DFT results

formula	symmetry	functional	result
T′-La2CuO4	I4/mmm	r²SCAN+U	spin-spiral stabilization energy relative to the most stable collinear configuration 0.0 meV per magnetic atom; fractional lowering of the spin-twist energy by competing exchange 100 %; angular deviation δθ from collinearity for the nearest twisted spin pair in the magnetic spiral 0.00 degrees; spin rotation per unit length along the spiral propagation direction 0 ° per nm
NaBe3AlC2H2	P63mc	r2SCAN	formation enthalpy -0.2 eV atom⁻¹
O7Sc2Ti2	C2/m	r2SCAN	compression modulus 147 GPa
MnS6SiW	P21/m	r²SCAN+rVV10	calculated band gap 0.2 eV